Calculated properties

Within rev-vdW-DF2, subsurface interstitial H under the ferromagnetic Ni(111) surface (2.1 H atoms/nm², most stable site up to 2.15 Å deep) (remark: this method missed its lab check on pure metals) is found to have an E_abs(H) vs. ½ H2(g) (exothermic if < 0) of 0.15 eV and an E − E(H on surface) of 0.68 eV.